La3Ru (Pnma) by DFT (r2SCAN) => superconducting temperature at other mu star (0.10) 6.8 K, superconducting temperature at other mu star (0.16) 4.9 K
ThIrSi3 (I4mm) by DFT (r2SCAN) => superconducting temperature at other mu star (0.10) 2.7 K, superconducting temperature at other mu star (0.16) 0.90 K
NiIrZn2 (P4/mmm) by PBEsol + SOC => superconducting temperature at other mu star (0.10) 0.00 K, superconducting temperature at other mu star (0.16) 0.00 K
BaAu (Pnma) by PBEsol + SOC => superconducting temperature at other mu star (0.10) 0.00 K, superconducting temperature at other mu star (0.16) 0.00 K
CaZn4 (I4/mmm) by DFT (r2SCAN) => superconducting temperature at other mu star (0.10) 2.0 K, superconducting temperature at other mu star (0.16) 0.78 K
Sr2ZnSn3 (P6_3/mmc) by PBEsol + SOC => superconducting temperature at other mu star (0.10) 0.00 K, superconducting temperature at other mu star (0.16) 0.00 K
SrYRh4 (F-43m) by DFT (r2SCAN) => superconducting temperature at other mu star (0.10) 0.99 K, superconducting temperature at other mu star (0.16) 0.19 K
Pd2In (Pnma) by DFT (r2SCAN) => superconducting temperature at other mu star (0.10) 0.00 K, superconducting temperature at other mu star (0.16) 0.00 K
Ba3Ti2O6 (I4/mmm) by DFT (r2SCAN) => superconducting temperature at other mu star (0.10) 0.13 K, superconducting temperature at other mu star (0.16) 0.00 K
Sc4P3Se (Cmmm) by DFT (r2SCAN) => superconducting temperature at other mu star (0.10) 0.00 K, superconducting temperature at other mu star (0.16) 0.00 K
1T-Ta2CS2 (P-3m1) by PBEsol + SOC => superconducting temperature at other mu star (0.10) 2.2 K, superconducting temperature at other mu star (0.16) 0.68 K
Nb3Au2 (I4/mmm) by DFT (r2SCAN) => superconducting temperature at other mu star (0.10) 1.9 K, superconducting temperature at other mu star (0.16) 0.52 K
Pd7Ga3 (C2/m) by DFT (r2SCAN) => superconducting temperature at other mu star (0.10) 0.00 K, superconducting temperature at other mu star (0.16) 0.00 K
Sc2TiN3 (I4/mmm) by DFT (r2SCAN) => superconducting temperature at other mu star (0.10) 2.6 K, superconducting temperature at other mu star (0.16) 0.53 K
B1 YBi by PBEsol + SOC => superconducting temperature at other mu star (0.10) 0.00 K, superconducting temperature at other mu star (0.16) 0.00 K
RhPtSb2 (P-3m1) by PBEsol + SOC => superconducting temperature at other mu star (0.10) 3.0 K, superconducting temperature at other mu star (0.16) 1.5 K
Y2HfN3 (Immm) by DFT (r2SCAN) => superconducting temperature at other mu star (0.10) 1.4 K, superconducting temperature at other mu star (0.16) 0.18 K
Mg2AgAu4Zn (P4/mmm) by DFT (r2SCAN) => superconducting temperature at other mu star (0.10) 0.24 K, superconducting temperature at other mu star (0.16) 0.00 K
CaAu2Si2 (I4/mmm) by PBEsol + SOC => superconducting temperature at other mu star (0.10) 0.36 K, superconducting temperature at other mu star (0.16) 0.00 K
BaPt2Al5 (Immm) by PBEsol + SOC => superconducting temperature at other mu star (0.10) 0.70 K, superconducting temperature at other mu star (0.16) 0.10 K
L21 ScCu2Ga by DFT (r2SCAN) => superconducting temperature at other mu star (0.10) 0.25 K, superconducting temperature at other mu star (0.16) 0.00 K
GeSbTe3 (R3m) by PBEsol + SOC => superconducting temperature at other mu star (0.10) 1.7 K, superconducting temperature at other mu star (0.16) 0.68 K
beta-V2N by DFT (r2SCAN) => superconducting temperature at other mu star (0.10) 2.2 K, superconducting temperature at other mu star (0.16) 0.50 K
YRhAl (Pnma) by DFT (r2SCAN) => superconducting temperature at other mu star (0.10) 2.2 K, superconducting temperature at other mu star (0.16) 0.76 K
YCu4Al8 (I4/mmm) by DFT (r2SCAN) => superconducting temperature at other mu star (0.10) 0.00 K, superconducting temperature at other mu star (0.16) 0.00 K
La2MgCu2 (P4/mbm) by DFT (r2SCAN) => superconducting temperature at other mu star (0.10) 4.1 K, superconducting temperature at other mu star (0.16) 2.3 K
Ni4GeSi3 (P21/m) by DFT (PBEsol) => superconducting temperature at other mu star (0.10) 0.00 K, superconducting temperature at other mu star (0.16) 0.00 K
tetragonal GeP by DFT (r2SCAN) => superconducting temperature at other mu star (0.10) 0.48 K, superconducting temperature at other mu star (0.16) 0.00 K
CsCl-type ScPd by DFT (r2SCAN) => superconducting temperature at other mu star (0.10) 0.18 K, superconducting temperature at other mu star (0.16) 0.00 K
NbO-type WN by DFT (r2SCAN) => superconducting temperature at other mu star (0.10) 3.7 K, superconducting temperature at other mu star (0.16) 1.5 K
Heusler MgNi2In by DFT (r2SCAN) => superconducting temperature at other mu star (0.10) 0.00 K, superconducting temperature at other mu star (0.16) 0.00 K
D019 YAl3 (P6_3/mmc) by DFT (r2SCAN) => superconducting temperature at other mu star (0.10) 0.00 K, superconducting temperature at other mu star (0.16) 0.00 K